{"formula": "α-Al2O3", "sg": "R-3c", "case": "As on Al's site, charge +1, spin 1/2, about C3 symmetry, nucleus: Al with 6 O at 1.82 to 1.99 Å, 2.86 Å from the atom with the most spin, mean of 3 alike", "xc": "DFT-HSE06", "remark": "this charge is never the stable one; the isotropic part lacks core polarization", "²⁷Al principal hyperfine constant A_ii (smallest in magnitude) [MHz]": -4.09, "intermediate-magnitude principal value of the ²⁷Al hyperfine tensor [MHz]": -5.19, "²⁷Al principal hyperfine constant A_ii (largest in magnitude) [MHz]": -5.47}
{"formula": "wurtzite aluminum nitride", "case": "As_Al center, charge -1, spin 1/2, about Cs symmetry, nucleus: Al with 4 N at 1.87 to 1.88 Å, 3.2 Å from the atom with the most spin, mean of 2 alike", "xc": "DFT-HSE06", "remark": "this charge is never the stable one; the isotropic part lacks core polarization", "²⁷Al principal hyperfine constant A_ii (smallest in magnitude) [MHz]": 4.56, "intermediate-magnitude principal value of the ²⁷Al hyperfine tensor [MHz]": 4.80, "²⁷Al principal hyperfine constant A_ii (largest in magnitude) [MHz]": 6.44}